Computed values

DFT (r2SCAN) run on (100) cubic FrRbKAs surface (space group F4̄3m, #216) finished: work function φ = 1.66 eV
DFT (r2SCAN) run on tetragonal Nb₃In₆Si (space group P4̄2₁m, #113) (remark: the magnetic order is undecided) finished: largest atomic magnetic moment = 0.06 Bohr magnetons, μ0M = 0.00 T, Fermi-level spin polarization magnitude = 2 %, lowest energy among non-FM spin configurations, referenced to FM = 0.0 meV per magnetic atom
DFT (r2SCAN) run on monoclinic Y₂Zn₂O₅ (space group C2/c, #15) finished: formation energy = -2.73 eV/atom
r2SCAN+rVV10 run on trigonal In₃NbS₆ (space group P3m1, #156) finished: formation energy = -0.90 eV/atom
r2SCAN+U run on tetragonal Ac₂Mo₂O₇ (space group I4₁/a, #88) finished: largest atomic magnetic moment = 1.20 Bohr magnetons, μ0M = 0.29 T, lowest energy among non-FM spin configurations, referenced to FM = 16 meV per magnetic atom
DFT (r2SCAN) run on (112̄0) hexagonal Ni₅Zn surface (space group P6₃/mcm, #193) finished: surface energy = 1.97 J m⁻²
r2SCAN+U run on rhombohedral BeMnO₃ (space group R3̄, #148) finished: atomic volume = 8.8 Å³ per atom
r2SCAN+rVV10 run on cubic LiIn₄GeBi₃ (space group P4̄3m, #215) finished: bulk modulus B0 = 42 GPa
DFT (r2SCAN) run on orthorhombic MgSiO₃ (space group Pmma, #51) finished: density ρ = 3.01 g cm⁻³, energy relative to the most stable decomposition products = 107 meV/atom, crystal binding energy relative to isolated atoms = 5.94 eV/atom; vs experimental value: MgSiO3 (enstatite, Pbca): density = 3.2 g/cm³ (approximate value)
DFT (r2SCAN) run on Sc2AlN3 (space group P-3m1) finished: formation energy = -1.86 eV/atom
HSE06, on optB86b-vdW's cells run on MgZnScAlS5 (space group P3m1) finished: HSE06 energy gap variation ΔEg upon 1% in-plane stretching = 159 meV
DFT (r2SCAN) run on cubic V₂CrAl (space group F4̄3m, #216) finished: bulk modulus B0 = 118 GPa
DFT (r2SCAN) run on tetragonal ScTaCo₄Al₂ (space group P4/mmm, #123) finished: bulk modulus B0 = 162 GPa
DFT (r2SCAN) run on (001) tetragonal LiBe₂H₃(BH₄)₂ surface (space group I4̄, #82) finished: surface energy = 0.10 J m⁻²
DFT (r2SCAN) run on hexagonal La₃Ru₇ (space group P6̄m2, #187) finished: atomic volume = 18.6 Å³ per atom
r2SCAN+rVV10 run on IrV2O7 (space group P-1) finished: atomic volume = 10.1 Å³ per atom
DFT (r2SCAN) run on orthorhombic CoPdGe (space group Pnma, #62) finished: atomic volume = 13.4 Å³ per atom
DFT (r2SCAN) run on monoclinic CsRuClO₆ (space group C2, #5) finished: density ρ = 3.47 g cm⁻³, energy relative to the most stable decomposition products = 53 meV/atom, crystal binding energy relative to isolated atoms = 3.67 eV/atom
DFT (r2SCAN) run on triclinic Cu₆In₉W₅O₂₀ (space group P1̄, #2), without spin polarization finished: formation energy = -1.50 eV/atom
PBEsol+DMFT at 600 K run on cubic V₄(BO₄)(PO₄) (space group F4̄3m, #216), double counting: following, bands: pbesol, kelvin: 600 finished: DMFT fractional weight of one magnetic ion species in the states at the poorer gap edge = 85 %
r2SCAN+U run on CaMnSiO5 (space group C2/c) finished: magnetic moment = 0.00 Bohr magnetons per atom
DFT (r2SCAN) run on monoclinic Sr₂RuO₅ (space group C2, #5) finished: formation energy = -2.18 eV/atom
DFT (r2SCAN) run on spinel ZnAl₂S₄ finished: bulk modulus B0 = 95 GPa
constrained RPA (on r2SCAN's bands without spin) run on rhombohedral LiMoO₃ (space group R3c, #161) finished: on-site exchange interaction J of the frontier d bands in the constrained random-phase approximation = 0.29 eV, ratio of the intersite electron-transfer energy cost to the hopping-induced orbital broadening = 0.71, U/W (cRPA, frontier d bands) = 0.84, U_cRPA (frontier d bands) = 2.8 eV